First-principles data

Task: estimate the PBE result for Bi substituting for Ti (site 2 of 2) in HfZrTi2N4 [I-4m2] (1 in 8).
Answer: DOS within ~0.4 eV of EF 0.398 states/eV per atom

Task: estimate the LDA result for Sc4Co7Ge6 [Im-3m].
Answer: DOS within ~0.4 eV of EF 0.589 states/eV per atom

Q: What does SevenNet-l3i5 (machine-learned potential) give for Au5CuSn6 [#148]?
A: The K0 is 71 GPa.

Task: estimate the PBEsol result for sodium iron arsenide(100) [#129] (thickness t = 3.9 Å) (remark: doubtful).
Answer: average distance from each atom to its closest neighbor 2.418 Å, slab thickness between the outermost nuclei 2.616 Å and shortest interatomic distance d_min 2.227 Å